DFT results

With SOGGA11, we obtain for a bromine-for-selenium substitution (site 3 of 4) in rhombohedral ordered In₀.₇₅Ga₀.₂₅Se [R3m] (1 in every 16 substituted) (remark: doubtful: the moment doesn't fit the electron count, so bands are partly filled on this k-mesh) a total spin magnetic moment of the cell of 0.556 Bohr magnetons and a maximum local spin moment of 0.050 Bohr magnetons.

Calculations on a cadmium-for-aluminum substitution in AlYO₃ perovskite (1 in every 8 substituted) with DFT (r2SCAN) yield a total spin magnetic moment of the cell of 1 Bohr magnetons and a maximum local spin moment of 0.182 Bohr magnetons.

Calculations on a copper-for-germanium substitution in thortveitite-type In₂Ge₂O₇ (1 in every 6 substituted) with DFT (r2SCAN) yield a total spin magnetic moment of the cell of 1 Bohr magnetons and a maximum local spin moment of 0.385 Bohr magnetons.

Calculations on a copper-for-zinc substitution (site 1 of 2) in rhombohedral Zn₂HgS₃ [R3m] (1 in every 8 substituted) with r2SCAN+rVV10 (remark: doubtful: the moment doesn't fit the electron count, so bands are partly filled on this k-mesh) yield a total spin magnetic moment of the cell of 0.662 Bohr magnetons and a maximum local spin moment of 0.217 Bohr magnetons.

With MS0, we obtain for a cadmium-for-thallium substitution in rhombohedral TlLuS₂ [R-3m] (1 in every 7 substituted) a total spin magnetic moment of the cell of 0.998 Bohr magnetons and a maximum local spin moment of 0.301 Bohr magnetons.

Calculations on Sn substituting for V in LaVO4 [P21/c] (1 in 4) with DFT (PBEsol) yield a total spin magnetic moment of the cell of 1 Bohr magnetons and a maximum local spin moment of 0.523 Bohr magnetons.

With hybrid DFT (HSE06), we obtain for a neutral iron-on-thallium antisite in monoclinic Fe₃Tl₂S₄ [C2/m] (supercell size: 36 atoms) a total spin magnetic moment of the cell of 51 Bohr magnetons and a maximum local spin moment of 3.608 Bohr magnetons.

Calculations on a neutral vacancy on the oxygen sublattice (site 2 of 2) in rhombohedral WMn₃O₆ [R3] (supercell size: 40 atoms) with r2SCAN+rVV10 yield a total spin magnetic moment of the cell of 20 Bohr magnetons and a maximum local spin moment of 4.325 Bohr magnetons.

With r2SCAN+rVV10, we obtain for P substituting for Se (site 2 of 9) in a sheet of HfSn4SSe9 (1 in 18) (remark: doubtful) a total spin magnetic moment of the cell of 0.333 Bohr magnetons and a maximum local spin moment of 0.134 Bohr magnetons.

Calculations on an iron-for-molybdenum substitution (site 1 of 3) in trigonal ordered W₀.₂₅Mo₀.₇₅S₁.₅Te₀.₅ [P3m1] (1 in every 9 substituted) with rVV10 yield a total spin magnetic moment of the cell of 2 Bohr magnetons and a maximum local spin moment of 1.284 Bohr magnetons.

With DFT (r2SCAN), we obtain for a nickel-for-aluminum substitution in orthorhombic AlAgO₂ [Pna2₁] (1 in every 8 substituted) a total spin magnetic moment of the cell of 3 Bohr magnetons and a maximum local spin moment of 1.948 Bohr magnetons.

Calculations on a neutral vacancy on the nickel sublattice (site 1 of 2) in rhombohedral Ni₂CuGeO₆ [R3] (supercell size: 40 atoms) with HISS (remark: doubtful: the cells may be in different spin or electronic states, so their differences needn't come from the stated change) yield a total spin magnetic moment of the cell of 10 Bohr magnetons.

Calculations on Bi substituting for Ti in Ti2GeO6 [P42/mnm] (1 in 8) with r2SCAN+D3(BJ) (remark: doubtful) yield a total spin magnetic moment of the cell of 0.333 Bohr magnetons and a maximum local spin moment of 0.062 Bohr magnetons.

With LMBJ, we obtain for a gallium-for-magnesium substitution in trigonal MgCa₂O₃ [P-3m1] (1 in every 4 substituted) a total spin magnetic moment of the cell of 1 Bohr magnetons and a maximum local spin moment of 0.469 Bohr magnetons.

With r2SCAN+rVV10, we obtain for a neutral vacancy on the titanium sublattice in rhombohedral TiMnF₆ [R-3] (supercell size: 32 atoms) a total spin magnetic moment of the cell of 16 Bohr magnetons and a maximum local spin moment of 4.064 Bohr magnetons.

With r2SCAN+D4, we obtain for neutral hydrogen in an interstitial position in rhombohedral Al₆GaP₄As₃ [R3m] (supercell size: 42 atoms) (remark: doubtful) a total spin magnetic moment of the cell of 0.125 Bohr magnetons and a maximum local spin moment of 0.012 Bohr magnetons.